Calculations on BiGeSe₃ in R-3 with PET-OMAD-S+D3(BJ) (machine-learned potential) yield an isotropic shear modulus μ (Hill approximation) of 18.64 GPa, an E_VRH of 47.94 GPa, an elastic constant C11 of 69.91 GPa, an elastic constant C12 of 23.75 GPa, an elastic constant C13 of 25.00 GPa and an elastic constant C33 of 51.31 GPa.
With SevenNet-l3i5 (machine-learned potential), we obtain for CuNb₆Ni in Pm-3 an isotropic shear modulus μ (Hill approximation) of 48.97 GPa, an E_VRH of 134.4 GPa, an elastic constant C11 of 270.9 GPa, an elastic constant C12 of 127.9 GPa, an elastic constant C44 of 37.86 GPa and a Poisson's ratio (Voigt–Reuss–Hill average) of 0.372.
With SevenNet-l3i5 (machine-learned potential), we obtain for HfO₈Ta₃ in I4/mmm (remark: doubtful: the cell's symmetry or starting geometry may have kept it from a lower structure) an isotropic shear modulus μ (Hill approximation) of 33.71 GPa and an E_VRH of 96.79 GPa.
With PET-OMat-S (machine-learned potential), we obtain for Ti3NbC2N2 in R3m an isotropic shear modulus μ (Hill approximation) of 155.7 GPa, an E_VRH of 389.3 GPa, an elastic constant C11 of 461.1 GPa, an elastic constant C12 of 148.6 GPa, an elastic constant C13 of 169.2 GPa and an elastic constant C33 of 439.7 GPa.
Calculations on SnBr2 in P-3m1 (on the lattice of GeBr2) with r²SCAN+rVV10 yield an isotropic shear modulus μ (Hill approximation) of 11.50 GPa, an E_VRH of 31.35 GPa, an elastic constant C11 of 53.18 GPa, an elastic constant C12 of 25.88 GPa and an elastic constant C13 of 32.49 GPa.
With SevenNet-0 (machine-learned potential), we obtain for InLaSeTe in R3m an isotropic shear modulus μ (Hill approximation) of 12.42 GPa, an E_VRH of 32.49 GPa, an elastic constant C11 of 49.72 GPa, an elastic constant C12 of 20.29 GPa, an elastic constant C13 of 20.44 GPa and an elastic constant C33 of 35.69 GPa.
With MACE-MPA-0 (machine-learned potential), we obtain for Ag₆CaGe₂ in P4/mmm an isotropic shear modulus μ (Hill approximation) of 20.65 GPa, an E_VRH of 56.24 GPa, an elastic constant C11 of 96.13 GPa, an elastic constant C12 of 37.56 GPa, an elastic constant C13 of 65.07 GPa and an elastic constant C33 of 91.43 GPa.
With EAM (force field), we obtain for Co₃PdPt in Imm2 an isotropic shear modulus μ (Hill approximation) of 59.77 GPa, an E_VRH of 163.6 GPa, a Poisson's ratio (Voigt–Reuss–Hill average) of 0.369, a speed of sound (longitudinal, polycrystalline) of 4.781 km/s, a transverse acoustic velocity v_T in polycrystalline form of 2.179 km/s and a θ_D from the mean sound velocity of 314.1 K.